DFT results

Compound & Case & Method & Remark & Result \\
\hline
gas-phase reaction AuMe(PEt3) → AuMe + PEt3 & - & PBE0-D3(BJ) & this method missed its lab check & bond dissociation enthalpy at 298 K 205.5 kJ/mol; reaction entropy at 298 K and 1 bar 152 J/(mol K) \\
wurtzite-type GaN with antimony substituted on 25% of the cation sites & zero stress, one Ga36Sb12N48 special quasirandom structure (SQS) & HSE & not checked against measurements & static permittivity perpendicular to c (at fixed strain) 20.48; static permittivity along c (at fixed strain) 17.27 \\
polar orthorhombic (Pca21) Hf0.5Zr0.5O2 with Lu on 6.25% of the cation sites and Ta on 6.25% of the cation sites & stress-free, one quasi-random Hf14Zr14Lu2Ta2O64 cell, uniform polarization reversal with the polar and spacer layers swapping roles & HSE06 on r2SCAN+rVV10 geometries & not checked against measurements; may be too low, as this method's own top may lie elsewhere; another path to the same state is lower & switching barrier 40.5 meV per formula unit \\
one Zn atom on free-standing monolayer 1H-MoSe2 with two Se vacancies, one in each face and as close as they can be & where it lands, in a periodic sheet of 79 atoms & HSE06+rVV10 on r2SCAN+rVV10 geometries & - & highest filled level relative to the vacuum (on the atom's side) -5.26 eV; lowest empty level relative to the vacuum (on the atom's side) -4.16 eV \\